* amorphous In-Ga-Zn oxide (In:Ga:Zn = 1:1:2), O atom (bonded to 1 In and 3 Zn; 2.92 Å from the defect) at an O vacancy with one H 4.3 Å away (charge -1; as H on metal; the missing O was bonded to 2 In and 2 Zn; the metals nearest to the vacant site are In at 1.7 Å, Zn at 1.9 Å, Zn at 2.0 Å, Zn at 2.6 Å and Zn at 3.3 Å): r²SCAN (remark: not checked against measurements; a learned potential made the glass; it may ionize in a larger cell; metals trap two of the electrons, and in HSE06 such forms are almost never as stable as charge +1; includes a lasting rearrangement of the glass; without the cell's charged background, about 0.2 eV higher per unit of positive charge; with the core hole its sign may differ) initial-state O 1s binding-energy shift (relative to its element's mean in the defect-free film) 0.07 eV, initial-state O 1s binding-energy shift (relative to the same atom without the defect) -0.01 eV
* bixbyite In2O3, Hg at the In position (Hg_In), charge 0, spin 1/2, on the In site with 6 O at a mean 2.19 Å, about C2 symmetry, nucleus: Hg with 4 O at 2.13 to 2.25 Å, part of the defect, 2.13 Å from the atom with the most spin: PBEsol on HSE06 geometries net spin on the atom (in its Voronoi cell) 0.209 electrons
* the aqueous cleavage of the Ge-H bond of Ge(SiH3)3-H (a cluster model of SiGe) by water (helped by H3PO4), 3 further explicit waters, etchant at 1 mol/L, direct path with no adduct: r2SCAN-D4/SMD//B3LYP-D4 (remark: this method missed its lab check; ωB97M-V's barriers for Ge and SiGe are far above those from measured etch rates) Gibbs energy barrier at 25 °C (largest rise from the reactants or any minimum reached first) 140.6 kJ/mol, log10 of the Eyring rate per bond in s⁻¹ (25 °C, 1 mol/L of etchant) -11.8
* hydroxylated monoclinic HfO2(001) surface (7.6 bridging OH/nm²), C atom (in C4HF6; bonded to 2 F and C, and to O of the surface) of reacted hexafluorobutadiene (turned into C4HF6 (with H from the slab, on Hf and O)), at a coverage of 0.95/nm²: r2SCAN on r2SCAN+rVV10 geometries (remark: other products may be lower) Bader charge of C (ground state) 1.81 e, Bader charge of C (with the core hole, counting its charge) 0.72 e, adsorbate's gain of Bader electrons with the core hole (which overstates the charge transfer) 0.75
* γ-InSe (R3m) with As on 3.12% of the Se sites (5.3×10²⁰ cm⁻³), bulk layered crystal, periodic array of neutral dopants, site beside 3 In (in its layer's lower half, along z), at the undoped r2SCAN+rVV10 lattice, site symmetry 3m, no spin-orbit coupling: r2SCAN on r2SCAN+rVV10 geometries (remark: not checked against measurements; another form is close in energy, and other methods may prefer it) shift on doping of the lowest level into which the valence band edge splits -0.540 eV, spectral weight of the lowest level into which the valence band edge splits 9 %, shift on doping of the second-lowest level into which the valence band edge splits 0.133 eV, spectral weight of the second-lowest level into which the valence band edge splits 90 %
* A-type La2O3, Sr–H defect pair (Sr_La–H_i), charge -1, spin 1/2, about Cs symmetry, nucleus: La with 7 O at 2.35 to 2.74 Å, 4.84 Å from the atom with the most spin, mean of 2 alike: HSE06 (remark: this charge is never the stable one; the isotropic part lacks core polarization) isotropic ¹³⁹La hyperfine coupling a 19.4 MHz, axial ¹³⁹La hyperfine coupling b (A∥ = a + 2b) 3.12 MHz
* Mg at the Σ3 (110) twist grain boundary in bcc Mo, 1.19 solute atoms per nm²: r²SCAN (remark: this method missed its lab check; the solute's site lies off the boundary plane) segregation energy from its most stable site in bulk Mo (negative if bound) (most stable site) 0.03 eV
* N interstitial near the amorphous SiO2/amorphous InGaZnO4 interface, 1.8 Å into the amorphous InGaZnO4 from interface 2, bonded to 1 Ga + 2 O at charge +3, bonded to 1 In + 1 O + 1 Si + 1 Zn at charge -1: r²SCAN (remark: one site in one model; the glass itself may hold the carrier; the same calculation in HSE06 missed its lab check) transition level above valence band of amorphous InGaZnO4 (+1/0) 1.07 eV
* amorphous Ga-Zn oxide (Ga:Zn = 1:1), O atom (bonded to 2 Ga and 1 Zn; 2.04 Å from the defect) at an O vacancy (charge +2; the missing O was bonded to 2 Ga and 2 Zn; nearest metals Ga at 1.9 Å, Zn at 2.2 Å, Zn at 2.3 Å, Ga at 3.3 Å and Zn at 3.6 Å): r²SCAN (remark: such values missed their lab check; a learned potential made the glass; includes a lasting rearrangement of the glass) quadrupole coupling C_Q of ¹⁷O 6.12 MHz, field-gradient asymmetry η 0.51
* clean Al(111) surface, O atom (bonded to 3 Al of the surface) of reacted W(CO)6 (split into C6O5W (on Al) and O (on Al)), at a coverage of 0.91/nm²: PBEsol ΔSCF on r2SCAN+rVV10 geometries (remark: its lab check passed, but had no case like this; other products may be lower) core-level O 1s binding energy (from the Fermi level, calibrated to one measured line) 531.11 eV
* ZrSiO4 (I41/amd), B on Zr's site: r2SCAN with HSE06 band edges + a polaron self-interaction correction (remark: this method missed its lab check on levels) zero phonon line (electron capture at charge 0) 4.70 eV, relaxation energy (electron capture at charge 0) 1.25 eV, mean phonon energy (electron capture at charge 0) 81 meV, lower bound on the Huang Rhys factor (electron capture at charge 0) 15.4, classical barrier to nonradiative capture (electron capture at charge 0) 2.38 eV, emission width at 300 K (electron capture at charge 0) 0.78 eV
* the aqueous cleavage of the Si-C bond of Si(CH3)(OH)2-CH3 (a cluster model of a low-k organosilicate) by F⁻, 3 further explicit waters, etchant at 1 mol/L, associative path: ωB97M-V/SMD//B3LYP-D4 (remark: this method missed its lab check) Gibbs energy barrier at 25 °C (largest rise from the reactants or any minimum reached first) 166.8 kJ/mol, log10 of the Eyring rate per bond in s⁻¹ (25 °C, 1 mol/L of etchant) -16.4, log10 of the second-order Eyring rate constant per bond in L mol⁻¹ s⁻¹ (25 °C, dilute limit) -16.4